Simulation summary

We ran r2SCAN on LaAlH<sub>6</sub> in R-3m, No. 166 and found that its mean atomic volume is 10 Å^3/atom.
We ran r2SCAN on Sr<sub>3</sub>AlN<sub>3</sub> in P6<sub>3</sub>/m, No. 176 (evaluated at temperature T = 300 K) and found that its κ<sub>L</sub> is 5.1 W m-1 K-1, its isotopically pure κ<sub>ph</sub> is 5.1 W m-1 K-1, its lattice thermal conductivity including grain-boundary scattering (100 nm grains) is 3.1 W m-1 K-1, its lattice component of thermal diffusivity is 2.8 mm²/s, its volumetric specific heat at constant volume is 1.79 MJ/(m³ K) and its heat-capacity-weighted anharmonic phonon linewidth as a percentage of frequency is 2.0.